First-principles data

4H-silicon carbide, nearest-neighbor N_i–As_Si pair, 4H polytype, charge +1, spin 1/2, on the quasi-cubic site of Si, about C1 symmetry, nucleus: C with 3 Si at 1.87 to 1.92 Å and 1 As at 1.89 Å, 2.84 Å from the atom with the most spin
functional: r2SCAN on HSE06 geometries
remark: in a test radical the isotropic part was over 25% off the all-electron value
isotropic ¹³C hyperfine coupling a: 15.3 MHz
axial ¹³C hyperfine coupling b (A∥ = a + 2b): 3.12 MHz